DFT results

Calculations on tantalum disilicide/cadmium selenide (000-1) with r2SCAN yield an interface energy per unit area of 1.57 J/m².
Calculations on zirconium/zinc telluride (001) with r2SCAN yield an interface energy per unit area of -0.407 J/m².
Calculations on Er3Si5 on CdSe(000-1) with r2SCAN yield an interface energy per unit area of -1.14 J/m².
Calculations on Ru on CdS(000-1) with r2SCAN yield an interface energy per unit area of 1.11 J/m².
Calculations on copper/germanium(110) with r2SCAN yield an interface energy per unit area of 0.967 J/m².
With r2SCAN, we obtain for PtSi on InP(110) an interface energy per unit area of 0.792 J/m².
With r2SCAN, we obtain for antimony/Ga2AsSb(110) an interface energy per unit area of 0.576 J/m².
With r2SCAN, we obtain for NiGa/cadmium selenide (0001) an interface energy per unit area of 0.945 J/m².
With r2SCAN, we obtain for TiSi2 on AlGaSb2(110) an interface energy per unit area of 1.31 J/m².
With r2SCAN, we obtain for titanium/boron phosphide (110) an interface energy per unit area of -0.204 J/m².
Calculations on Ta on Ge(001) with r2SCAN yield an interface energy per unit area of 0.639 J/m².
With r2SCAN, we obtain for Sc5Si3/germanium(110) an interface energy per unit area of -0.589 J/m².
With r2SCAN, we obtain for trivanadium silicide/Cd2SeTe(001) an interface energy per unit area of 0.982 J/m².
Calculations on scandium monosilicide/InGaAs2(001) with r2SCAN yield an interface energy per unit area of -0.652 J/m².
Calculations on erbium arsenide/cadmium sulfide (10-10) with r2SCAN yield an interface energy per unit area of -1.07 J/m².
Calculations on dinickel silicide/indium arsenide (100) with r2SCAN yield an interface energy per unit area of 1.36 J/m².